DFT results

Calculations on the (10-10) surface of InSbSe2 (R-3m) (9.6 Å film) with HSE06 yield a calculated Eg^dir of 0.477 eV. Calculations on Bi on the Ge site in Ta4AlGe (tantalum aluminum germanide) (I422) (substitution level 1/4) with PBEsol yield a density of states within about 0.4 eV of the Fermi energy of 0.635 states/eV per atom. Calculations on the (10-10) face of intermetallic TiCu2 (P6/mmm) (10.9 Å thick) with mTASK yield a density of states within about 0.2 eV of the Fermi energy of 0.653 states/eV per atom. Calculations on Ba2AuO2Br (R-3m) with SCAN+rVV10 yield a calculated Eg^dir of 2.616 eV. With HSE06, we obtain for the (11-20) face of ZrTa3Al2C2 (zirconium tantalum aluminum carbide) (P3m1) (4.7 Å thick) a work function φ of 3.7 eV. Calculations on the (100) face of intermetallic ScPd5Ag2 (I4/mmm) (9.9 Å thick) with r²SCAN+D3(BJ) yield a density of states within about 0.2 eV of the Fermi energy of 0.445 states/eV per atom. With r2SCAN, we obtain for La2O (lanthanum oxide) (P4/mmm) a calculated band gap of 0.0 eV. Calculations on a neutral Si-on-Ge antisite (next to 4 Si) in GeSi2 (P2_1/m) (calculated in a cell of 48 atoms) with PBEsol yield a mean radial shift ⟨Δr⟩ of the defect's first neighbours (negative if inward) of -0.037 angstrom and a maximum displacement of a host atom from its unrelaxed position of 0.040 angstrom.